Li2GaPTe, (110) film, about 10 Å thick (on the ordered crystal's own axes), with Cu for the outermost Li
functional: revPBE
work function Φ: 4.75 eV

stage-2 lithiated graphite (LiC12), 2D slab, 2 monolayers
functional: PBE+D4
work function Φ: 3.36 eV